Simulation summary

Fd-3m MgAl2O4(111) on Fm-3m Li2O(111)
functional: r2SCAN+rVV10 with HSE06 band edges
valence offset (film less substrate): -0.639 eV
conduction offset (film less substrate): -0.0356 eV

4H-CdBr2(0001) [4H polytype] deposited on rhombohedral SmSI(0001)
functional: r2SCAN+rVV10 with HSE06 band edges
remark: 4f levels left out
valence offset (film less substrate): -1.23 eV
conduction offset (film less substrate): -0.522 eV

cubic BaS(100) deposited on tetragonal SrO2(001)
functional: r2SCAN+rVV10 with HSE06 band edges
valence offset (film less substrate): 1.06 eV
conduction offset (film less substrate): -0.578 eV

rhombohedral AlF3(10-14) deposited on cubic CdF2(110)
functional: r2SCAN+rVV10 with HSE06 band edges
valence offset (film less substrate): -0.960 eV
conduction offset (film less substrate): 4.56 eV